First-principles data

orthorhombic TiLa<sub>3</sub>O<sub>4</sub>Cl<sub>5</sub> [Pnma], (100) plane strained biaxially by -3%, remaining dimensions unchanged by GGA-PBEsol → m<sub>e</sub>* 1.96 mₑ
ilmenite-type zinc metasilicate, biaxially strained by -1% in the (10-10) plane by GGA-PBEsol → m<sub>e</sub>* 0.34 mₑ
monoclinic GaNF [C2/m] by rVV10 (remark: doubtful) → m<sub>e</sub>* 1.60 mₑ
trigonal InSbS<sub>3</sub> [P3m1] by TASK (remark: doubtful) → m<sub>e</sub>* 0.29 mₑ
tetragonal AuLiRb<sub>2</sub>H<sub>6</sub> [I4/mmm], under uniaxial strain of +1% in the [100] direction by TASK (remark: doubtful) → m<sub>e</sub>* 1.34 mₑ
NaScRuH6 [F-43m], on the lattice of NaLaRuH6 by SCAN+rVV10 → m<sub>e</sub>* 1.24 mₑ
tetragonal AgRb<sub>5</sub>O<sub>2</sub>Se [P4/mmm] by r2SCAN meta-GGA → m<sub>e</sub>* 0.58 mₑ
tetragonal K<sub>2</sub>CsAsO<sub>4</sub> [I-42m] by HSE06 hybrid DFT → m<sub>e</sub>* 0.43 mₑ